{"compound": "In1 Sb1 Te3", "space_group": "R3m", "system": "2D sheet, 1 layer", "method": "MACE-MPA-0 (machine-learned potential)", "remark": "doubtful: it includes the strain energy of another functional's geometry", "E_f [eV/atom]": -0.21}
{"compound": "Ba1 F6 Li2 Sr1", "space_group": "P4/mmm", "method": "PBEsol", "E_f [eV/atom]": -3.51}
{"compound": "Bi2 Sb4 Se4 Te5", "system": "2D sheet", "method": "PBE", "remark": "doubtful: it includes the strain energy of another functional's geometry", "E_f [eV/atom]": -0.21}
{"compound": "tetragonal Na3PS4", "space_group": "P-42_1c", "method": "revPBE", "remark": "doubtful: it includes the strain energy of another functional's geometry", "E_f [eV/atom]": -0.84}